{"formula": "gaseous HfI4", "case": "name: hafnium tetraiodide", "xc": "ωB97X-D3(BJ)", "Hirshfeld charge on Hf [e]": 0.39, "Hirshfeld net atomic charge on each iodine [e]": -0.10}
{"formula": "gas-phase reaction GeFCl3 → GeFCl2 + Cl", "xc": "ωB97M-V//PBE0-D3(BJ)", "BDE_298 [kJ mol⁻¹]": 374.6, "reaction Gibbs free energy at 298 K and 1 bar [kJ mol⁻¹]": 330, "reaction Gibbs free energy at 500 K and 1 bar [kJ mol⁻¹]": 299, "reaction Gibbs free energy at 700 K and 1 bar [kJ mol⁻¹]": 269}